Simulation summary

Within r2SCAN with semicore states, an O atom (bonded to 2 In and 1 Ga at 1.86 to 2.16 Å) in amorphous InGaO_x (In/Ga = 1/1) (pristine structure from quench run 6) (remark: such values missed their lab check; a learned potential made the glass) is found to have a quadrupole coupling C_Q of ¹⁷O of -3.10 MHz.

An O atom (bonded to 1 In and 2 Ga at 1.91 to 2.12 Å) in a-InGaZnO (In:Ga:Zn = 1:4:1) (pristine structure from quench run 8) was studied in LAK on r2SCAN geometries (remark: such values missed their lab check; a learned potential made the glass), where its quadrupole coupling C_Q of ¹⁷O equals 3.42 MHz.

Within GGA-PBEsol, the band of the C-H stretch of CH bonded to two C and two Mo (4 modes per cell) at the reacting site before the step C5H5* + H* → CpH (earlier: CpH dissociates at a bond to H) on bare molybdenum (110) substrate (supercell cross-section 1.1 nm²) (remark: not checked against measurements) is found to have an infrared intensity (per cell, field normal to the surface) of 0.7 km/mol.

Within r2SCAN+rVV10//rev-vdW-DF2, CH$_{2}$CHNCH$_{2}$ on Al-terminated NiAl(100) (remark: the same calculation in rev-vdW-DF2 missed its lab check on binding energies) is found to have a harmonic free energy of adsorption at 10 Pa (200 °C) of -2.21 eV, a harmonic free energy of adsorption at 10 Pa (300 °C) of -1.91 eV and a harmonic free energy of adsorption at 10 Pa (400 °C) of -1.62 eV.

Within r2SCAN molecular dynamics, a knocked-on phosphorus atom in GaP [F$\bar{4}$3m] (single 15.7 eV recoil event in a 144-atom cell at 0 K, 4-fold Ga coordination, launched ~3° from [110] and 33° from the vector to a bonded neighbour, initial line of flight passing 0.2 Å from the P atom 3.9 Å ahead) is found to have a kinetic energy of the struck atom (at 40.01 fs) of 3.18 eV, a kinetic energy of the struck atom (at 57.92 fs) of 1.47 eV, a kinetic energy of the struck atom (at 86.61 fs) of 0.30 eV, a kinetic energy of the struck atom (at 133.57 fs) of 0.85 eV, a kinetic energy of the struck atom (at 192.74 fs) of 0.56 eV and a kinetic energy of the struck atom (at 291.88 fs) of 0.53 eV.

Within r²SCAN, an O atom (bonded to 4 In; 3.54 Å from the defect) at an O vacancy (charge +2; the missing O was bonded to 2 In and 2 Zn; nearest metals Zn at 2.1 Å, In at 2.4 Å, Zn at 2.5 Å, In at 2.7 Å and In at 3.2 Å) in amorphous InZnO_x (In/Zn = 2/1) (remark: not checked against measurements; a learned potential made the glass; without the cell's charged background, about 0.2 eV higher per unit of positive charge; with the core hole its sign may differ) is found to have an initial-state O 1s binding-energy shift (relative to its element's mean in the defect-free film) of 0.25 eV and an initial-state O 1s binding-energy shift (relative to the same atom without the defect) of 0.04 eV.

Within LDA, a 6-layer stack of BN in Ab Bc Ca Ab Bc Ab stacking (bottom-up stacking notation, uppercase anions) (remark: not checked against measurements) is found to have a spacing between the facing atomic planes of layers 1 and 2 (from the bottom) of 3.228 Å, a spacing between the facing atomic planes of layers 2 and 3 (from the bottom) of 3.233 Å, a spacing between the facing atomic planes of layers 3 and 4 (from the bottom) of 3.233 Å, a spacing between the facing atomic planes of layers 4 and 5 (from the bottom) of 3.232 Å and a spacing between the facing atomic planes of layers 5 and 6 (from the bottom) of 3.227 Å.

Within rev-vdW-DF2, SiH$_{3}$N(C(CH$_{3}$)(NCH$_{3}$))(CH$_{3}$)* → Me-amd* + SiH$_{3}$* over NiSi(010), Ni/Si termination, axes b < a < c (Me-amd: N,N'-dimethylacetamidinate) (remark: it probably has a faster way to split) is found to have a N-Si distance in the transition state (breaking bond) of 2.24 Å, a magnitude of the transition state's imaginary frequency (rigid slab) of 182 cm-1, a net Bader charge on the adsorbate in the transition state of -0.53 e and a zero-point correction to the forward barrier of -0.04 eV.

One impact of a neutral 35 eV Ar atom on reconstructed bare β-Si$_{3}$N$_{4}$(0001) (normally incident, aimed 1.78 Å from N at depth 0.8 Å and 0.46 Å from Si at depth 1.9 Å, substrate temperature 0 K, depths relative to the highest substrate atom, negative above it) was studied in r2SCAN molecular dynamics (remark: one trajectory, not a mean), where its gain in potential energy (at 172.6 fs) equals 9.72 eV and its gain in potential energy (at 213.4 fs) equals 6.49 eV.

heavily carbon-doped AlAs (F-43m, 1.4×10²¹ dopant atoms/cm³ on 6.25% of the arsenic sites) (periodically repeated neutral dopants, lattice constants fixed at the undoped r2SCAN values, no SOC) was studied in r²SCAN (remark: not checked against measurements), where its shift of the valence band edge on doping (aligned at the host's cores) equals 0.118 eV, its spectral weight kept by the valence band edge equals 96 %, its share of the valence band edge on C equals 3.0 %, its shift of the conduction band edge on doping (aligned at the host's cores) equals 0.022 eV, its spectral weight kept by the conduction band edge equals 90 % and its share of the conduction band edge on C equals 2.5 %.

Within r2SCAN+rVV10, the reaction AlHMe2 → AlMe2* + H* (dissociative adsorption) on clean aluminum (111) surface (periodic surface cell, 1.10 nm²) is found to have a zero-point correction to the activation barrier (from the adsorbed state) of -0.11 eV, a zero-point correction to the transition-state energy (relative to the separated reactants) of -0.05 eV, a zero-point correction to the adsorption energy before reaction of 0.06 eV and a zero-point correction to the reaction energy (from the separated reactants to the product) of -0.02 eV.

Within HISS, a near-interface V_Si in the ZrO$_{2}$/SiO$_{2}$/Si(001) gate stack (interface 1 (upper (001) face of Si, against SiO$_{2}$), 7.2 Å into the Si, site coordinated by 4 Si, E$_{F}$ at VBM of Si, Si reference) (remark: one site in one model; not converged with the cell's size; not checked against measurements) is found to have a formation energy (charge -2) of 6.82 eV.